Calculated properties

| crystal | space group | system | theory | remark | result |
|---|---|---|---|---|---|
| PtZrS$_2$Se$_2$ | - | 2D form, +3.2% biaxial strain in its plane | SevenNet-0 (machine-learned potential) | - | E(ε) − E(0) 11.22 meV atom⁻¹; average in-plane stress (tensile positive) 1.439 N/m |
| Y$_2$MgTe$_4$ | P$\bar{6}$m2 | +2% biaxial strain in the (0001) plane, other dimensions held | MACE-MPA-0 (machine-learned potential) | - | E(ε) − E(0) 6.752 meV atom⁻¹; average in-plane stress (tensile positive) 1.266 GPa |
| Hg$_4$MgTe$_5$ | I$\bar{4}$m2 | +2.25% shear strain between [110] and [001] | DFT (PBEsol) | - | E(ε) − E(0) 1.004 meV atom⁻¹; τ 0.419 GPa |
| anatase titanium dioxide | - | +3% biaxial strain in the (100) plane | Buckingham (force field) | - | E(ε) − E(0) 22.38 meV atom⁻¹; average in-plane stress (tensile positive) 9.753 GPa |
| cubic tungsten trioxide | - | +2% uniaxial strain along [001], other dimensions held | DFT (PBE) | - | E(ε) − E(0) 9.699 meV atom⁻¹; uniaxial stress (+ tensile, − compressive) 10.97 GPa |
| Al$_2$Sc$_5$N$_7$ | C2/m | -1.5% biaxial strain in the (001) plane | DFT (PBEsol) | - | E(ε) − E(0) 7.969 meV atom⁻¹; average in-plane stress (tensile positive) -7.893 GPa |
| NiFeO$_2$ | C2/m | -1.5% uniaxial strain along [010] | CHGNet 0.3.0 (machine-learned potential) | doubtful: it relaxed to a cell whose proportions differ from the given one's by over 8% | E(ε) − E(0) 0.743 meV atom⁻¹; uniaxial stress (+ tensile, − compressive) -1.643 GPa |
| Lu$_2$YLaO$_6$ | Pm | -2% uniaxial strain along [100] | PET-OMAD-S (machine-learned potential) | - | E(ε) − E(0) 1.435 meV atom⁻¹; uniaxial stress (+ tensile, − compressive) -1.814 GPa |
| Hf2ZrSnO8 | P1 | +2.4% uniaxial strain along [001] | PET-OMat-S (machine-learned potential) | - | E(ε) − E(0) 4.002 meV atom⁻¹; uniaxial stress (+ tensile, − compressive) 3.791 GPa |
| cubic perovskite strontium titanate | - | -0.8% uniaxial strain along [111] | PBE+U | - | E(ε) − E(0) 0.738 meV atom⁻¹; uniaxial stress (+ tensile, − compressive) -2.372 GPa |
| rock-salt lithium chloride | Fm$\bar{3}$m | +2% uniaxial strain along [111], other dimensions held | DFT (r2SCAN) | - | E(ε) − E(0) 0.753 meV atom⁻¹; uniaxial stress (+ tensile, − compressive) 1.387 GPa |
| tetragonal Ruddlesden-Popper Hf$_2$Sr$_3$O$_7$ | - | +2.4% uniaxial strain along [110], other dimensions held | CHGNet 0.3.0 (machine-learned potential) | - | E(ε) − E(0) 5.103 meV atom⁻¹; uniaxial stress (+ tensile, − compressive) 4.455 GPa |